DFT results

r2SCAN gives BaAuF6 (space group P-1) a hole mass (at 10° from [011]) of 19 m_e and a hole mass (at 24° from a) of 31 m_e.

r2SCAN+rVV10 gives orthorhombic CsCu2Cl3 (space group Cmcm) a hole mass (along c) of 7.2 m_e, a hole mass (along a) of 25 m_e and a hole mass (along b) of 44 m_e.

r2SCAN predicts that CaIrO3-type Al2O3 (space group Cmcm) has a hole mass (along c) of 0.48 m_e, a hole mass (along b) of 3.6 m_e and a hole mass (along a) of 5.9 m_e.

r2SCAN+U predicts that monoclinic CaMoSiO5 (space group C2/c) has a hole mass (along c) of 0.42 m_e, a hole mass (normal to the bc plane) of 36 m_e and a hole mass (along b) of 38 m_e.

r2SCAN gives rhombohedral LiScS2 (space group R-3m) a hole mass (in the ab plane) of 0.65 m_e and a hole mass (along c) of 1.3 m_e.

r2SCAN+U gives monoclinic MnCl2F (space group C2/m) a hole mass (along b) of 2.3 m_e and a hole mass (at 2° from c) of 5.6 m_e.

r2SCAN+rVV10 gives orthorhombic ordered LiI0.25Br0.25Cl0.5 (space group Pmn21) a hole mass (along a) of 0.63 m_e, a hole mass (along c) of 7.0 m_e and a hole mass (along b) of 12 m_e.

r2SCAN+rVV10 predicts that monoclinic Cd2PdBr8 (space group C2/m) has a hole mass (at 25° from [101]) of 1.3 m_e, a hole mass (along b) of 1.6 m_e and a hole mass (at 13° from [10−1]) of 6.4 m_e.

r2SCAN predicts that monoclinic Ba(ClO3)2·H2O (space group C2/c) has a hole mass (along a) of 2.6 m_e and a hole mass (along b) of 8.8 m_e.

r2SCAN predicts that monoclinic Ba2CeCu2S5 (space group C2/m) has a hole mass (along b) of 0.83 m_e, a hole mass (at 3° from a) of 1.8 m_e and a hole mass (at 3° from the normal to the ab plane) of 15 m_e.

r2SCAN gives tetragonal Hg2CdF6 (space group P42/mnm) a hole mass (in the ab plane) of 2.4 m_e and a hole mass (along c) of 2.5 m_e.

r2SCAN+U predicts that tetragonal YCrO4 (space group I4122) has a hole mass (in the ab plane) of 11 m_e and a hole mass (along c) of 2.9 m_e.

r2SCAN+rVV10 predicts that tetragonal Tl2GeIBrCl2 (space group I4mm) has a hole mass (in the ab plane) of 0.13 m_e and a hole mass (along c) of 3.3 m_e.

r2SCAN+rVV10 predicts that monoclinic Rb3GdI6 (space group C2) has a hole mass (at 18° from the normal to the ab plane) of 2.4 m_e, a hole mass (along b) of 7.6 m_e and a hole mass (at 18° from a) of 8.7 m_e.

r2SCAN+rVV10 predicts that monoclinic Na3NdAc2Se6 (space group C2/m) has a hole mass (at 21° from [10−1]) of 0.75 m_e, a hole mass (along b) of 2.3 m_e and a hole mass (at 20° from [101]) of 2.4 m_e.

r2SCAN+rVV10 predicts that monoclinic YInBr6 (space group C2) has a hole mass (at 8° from [101]) of 0.98 m_e, a hole mass (at 7° from [10−1]) of 4.2 m_e and a hole mass (along b) of 6.5 m_e.